First-principles data

* SrCo2As2 (space group I4/mmm), (101) surface, 3.8 Å film: RPBE electron affinity (EA) 4.18 eV